rev-vdW-DF2 predicts that CH₃CH(CH₃)OH on CH₂CHCH₂/Ru(0001) at a precoverage of 2.9 CH₂CHCH₂/nm² (surface cell area 1.02 nm²) has a longest C-C bond length in the adsorbate of 1.52 Å and a C-O bond length of the adsorbed species of 1.45 Å.